{"formula": "cobalt-doped Hf₀.₅Zr₀.₅O₂ in the polar Pca2_1 phase, Co on 3.12% of cation sites with compensating V_O on 1.56% of O sites", "case": "stress-free, one quasi-random Zr16Hf15CoO63 cell", "xc": "r2SCAN+rVV10", "effective coordination number (ECN) of Co": 5.5, "mean bond length around Co [Å]": 2.109, "effective coordination number (ECN) of Hf": 6.7, "mean bond length around Hf [Å]": 2.128, "effective coordination number (ECN) of Zr": 6.7, "mean bond length around Zr [Å]": 2.143}